Crystal, Space group, Case, Method, Remark, Result
Ni3Fe, P4/mmm, "(110) surface, 7.0 Å film", r²SCAN, -, density of states within about 0.2 eV of the Fermi energy 0.991 states/eV per atom; spin polarization around the Fermi energy -73.21 %; maximum local spin moment 3.295 Bohr magnetons
PbO2, -, "(010)-oriented film, approximately 15 Å thick, with S on the outermost O sites", r²SCAN, -, density of states within about 0.2 eV of the Fermi energy 0.110 states/eV per atom
Sc3Zn4Si2(10-10), "P-62m, no. 189", film 11.1 angstroms in thickness, LDA, -, density of states within about 0.2 eV of the Fermi energy 0.420 states/eV per atom
Fe5C2(001), "C2/c, no. 15", film 7.3 angstroms in thickness, r²SCAN, -, density of states within about 0.2 eV of the Fermi energy 0.489 states/eV per atom; spin polarization around the Fermi energy -29.21 %; maximum local spin moment 2.952 Bohr magnetons
CaCuO2, "Cmcm, no. 63", -, r²SCAN+D3(BJ)-ATM, -, density of states within about 0.2 eV of the Fermi energy 0.170 states/eV per atom
Pd3AgTe(010), "P21/m, no. 11", film 9.4 angstroms in thickness, HISS, -, density of states within about 0.2 eV of the Fermi energy 0.267 states/eV per atom
Ti2NbC, C2/m, "(110) surface, 10.3 Å film", HISS, -, density of states within about 0.2 eV of the Fermi energy 0.591 states/eV per atom
Pd8Al, -, "(001)-oriented film, approximately 8 Å thick, with Ga on the outermost Al sites", HSE, -, density of states within about 0.2 eV of the Fermi energy 0.705 states/eV per atom
ScPdGa(11-20), "P-6m2, no. 187", film 10.9 angstroms in thickness, HSEsol, -, density of states within about 0.2 eV of the Fermi energy 0.460 states/eV per atom
La2CoAg, P21/m, "(010) surface, 11.1 Å film", r²SCAN, -, density of states within about 0.2 eV of the Fermi energy 0.874 states/eV per atom
MgSc2N(10-10), "P63/mmc, no. 194", film 13.9 angstroms in thickness, LDA, -, density of states within about 0.2 eV of the Fermi energy 0.949 states/eV per atom
Fe3Co2Ni(110), "P4mm, no. 99", film 3.5 angstroms in thickness, GGA-PBEsol, -, density of states within about 0.2 eV of the Fermi energy 1.096 states/eV per atom; spin polarization around the Fermi energy -66.61 %; maximum local spin moment 2.900 Bohr magnetons
InTeS2, R-3m, "(10-10) surface, 5.4 Å film", LDA, doubtful, density of states within about 0.2 eV of the Fermi energy 0.482 states/eV per atom
TaBSe, "R-3m, no. 166", -, r²SCAN+D3(BJ), -, density of states within about 0.2 eV of the Fermi energy 0.175 states/eV per atom
RuPtP, -, "(110)-oriented film, approximately 8 Å thick, with Ni on the outermost Pt sites", GGA-PBEsol, -, density of states within about 0.2 eV of the Fermi energy 0.611 states/eV per atom
Au8Cu, I4/mmm, "(001) surface, 3.9 Å film", GGA-PBEsol, doubtful, density of states within about 0.2 eV of the Fermi energy 0.328 states/eV per atom
TaWMo2, -, "(010)-oriented film, thickness t ≈ 9 Å (ordered-cell indices), Ru substitution at the outermost Mo sites", LDA, -, density of states within about 0.2 eV of the Fermi energy 0.980 states/eV per atom
PtAu3(11-20), "R-3m, no. 166", film 8.5 angstroms in thickness, r²SCAN, doubtful, density of states within about 0.2 eV of the Fermi energy 0.451 states/eV per atom
Ag2CuSbSe4, "I-42m, no. 121", -, BEEF-vdW, -, density of states within about 0.2 eV of the Fermi energy 0.237 states/eV per atom
CoPt2O6, -, "(10-10)-oriented film, ca. 13 Å thick, in the ordered crystal's own setting", r²SCAN, -, density of states within about 0.2 eV of the Fermi energy 0.451 states/eV per atom; spin polarization around the Fermi energy -57.44 %; maximum local spin moment 2.887 Bohr magnetons
ZrPd5In4(101), "P4/mmm, no. 123", film 13.0 angstroms in thickness, HSE12s, -, density of states within about 0.2 eV of the Fermi energy 0.373 states/eV per atom
Mg3Y3AuCu2(10-10), "P-62m, no. 189", film 19.2 angstroms in thickness, rev-vdW-DF2, -, density of states within about 0.2 eV of the Fermi energy 0.888 states/eV per atom
Sc4FeCo3, "I4/mmm, no. 139", -, GGA-PBEsol, -, density of states within about 0.2 eV of the Fermi energy 0.551 states/eV per atom; modulus of rigidity (Hill average) 65.78 GPa; VRH-averaged elastic modulus E 169.3 GPa; elastic tensor component C11 217.1 GPa; elastic tensor component C12 104.3 GPa; elastic tensor component C13 76.08 GPa
TiW6(11-20), "R-3, no. 148", film 17.6 angstroms in thickness, optB88-vdW, -, density of states within about 0.2 eV of the Fermi energy 0.661 states/eV per atom